First-principles data

Crystal; Space group; Functional; Remark; Result; observed
Bi7In8P; Imm2; r²SCAN; -; "mass per unit volume 6.449 g/cm^3; mean nearest-neighbour (NN) spacing 2.810 Å; a 9.421 Å; length of lattice vector b 11.58 Å; c-axis lattice parameter 11.39 Å; average distance d_avg from Bi to the 4 nearest atoms 2.921 Å"; -
Ca2MgIn3Zn8; P-4m2; r²SCAN; -; "mass per unit volume 5.800 g/cm^3; mean nearest-neighbour (NN) spacing 2.706 Å; a 6.955 Å; c-axis lattice parameter 5.753 Å; average distance d_avg from Mg to the 10 nearest atoms 2.804 Å; average distance d_avg from In to the 10 nearest atoms 2.956 Å"; -
YAcCs2Te4; Imm2; r²SCAN; -; "mass per unit volume 5.246 g/cm^3; mean nearest-neighbour (NN) spacing 3.344 Å; a 4.719 Å; length of lattice vector b 35.77 Å; c-axis lattice parameter 8.191 Å; average distance d_avg from Ac to the 6 nearest atoms 3.330 Å"; -
Pb6S2Te3Se; C2; HSE; -; "mass per unit volume 7.885 g/cm^3; mean nearest-neighbour (NN) spacing 3.040 Å; a 7.707 Å; length of lattice vector b 13.34 Å; c-axis lattice parameter 7.714 Å; conventional unit cell angle β 110.0 °"; -
Ga6NSb2PAs2; Pm; r²SCAN; -; "mass per unit volume 5.354 g/cm^3; mean nearest-neighbour (NN) spacing 2.309 Å; a 6.893 Å; length of lattice vector b 3.963 Å; c-axis lattice parameter 9.728 Å; conventional unit cell angle β 90.17 °"; -
Al10NiCo3Ti2; Amm2; r²SCAN; -; "mass per unit volume 4.608 g/cm^3; mean nearest-neighbour (NN) spacing 2.475 Å; a 5.493 Å; length of lattice vector b 5.494 Å; c-axis lattice parameter 14.35 Å; average distance d_avg from Ni to the 12 nearest atoms 2.561 Å"; -
TiMo5N6; I4/mmm; r²SCAN; -; "mass per unit volume 7.378 g/cm^3; mean nearest-neighbour (NN) spacing 2.046 Å; a 5.806 Å; c-axis lattice parameter 8.167 Å; average distance d_avg from Mo to the 4 nearest atoms 2.047 Å; average distance d_avg from Ti to the 4 nearest atoms 2.062 Å"; -
A15 Nb3Ge; -; GGA-PBEsol; doubtful; mass per unit volume 8.772 g/cm^3; density 8.47 g/cm³ (β-W type, X-ray density)